First-principles data

Q: What does MACE-MPA-0 (machine-learned potential) give for inverse spinel magnesium gallium oxide (Imma, no. 74) (-1.6% uniaxial strain along [010])?
A: The total energy per atom referenced to zero strain is 2.048 meV atom⁻¹ and the uniaxial tensile stress (negative in compression) is -3.916 GPa.

Q: What does DFT (PBE) give for ordered Na$_{0.5}$Li$_{0.5}$Ni$_2$O$_3$ (P$\bar{3}$m1, no. 164)?
A: The average DOS within approximately ±0.4 eV of the Fermi level is 0.419 states/eV per atom, the spin polarization near the Fermi level is 70.42 % and the highest spin moment of any atom is 1.165 μ_B.

Q: What does r2SCAN meta-GGA give for Rb$_{12}$IClBr$_{10}$ (C2/m, no. 12) (at 3 GPa)?
A: The mean atomic volume is 31.3 Å³ per atom.

Task: estimate the DFT (PBE) result for AlGaInP$_3$ (Imm2, no. 44) (on the lattice of InGaAlAs3).
Answer: average nearest-neighbor distance 2.523 Å and P-site bond length averaged over the 4 nearest neighbours 2.551 Å

Task: estimate the DFT (PBEsol) result for CdNa (Pmmn, no. 59) (-2.4% uniaxial strain along [100]).
Answer: longest Na–X distance (X = first-shell neighbor) 3.463 Å and average lateral strain 0.549 %

Q: What does DFT (PBEsol) give for MnCuAlSn (P4mm) (+3.6% biaxial strain in the (001) plane, other dimensions held)?
A: The average DOS within approximately ±0.4 eV of the Fermi level is 0.564 states/eV per atom, the highest spin moment of any atom is 2.714 μ_B, the total energy per atom referenced to zero strain is 23.36 meV atom⁻¹ and the ⟨σ$_∥$⟩ (tension positive) is 6.391 GPa.

Q: What does r2SCAN meta-GGA give for aluminium nitride (-0.5% uniaxial strain along [0001])?
A: The calculated band gap is 4.90 eV.
Measurements on unstrained AlN (2H, P63mc) find a band gap of 6.2 eV (direct).

Task: estimate the PBEsol0 result for indium(III) phosphide (+3% biaxial strain in the (001) plane, other dimensions held).
Answer: calculated band gap 1.46 eV
Measurements on unstrained InP (F-43m) find a band gap of 1.35 eV (300 K).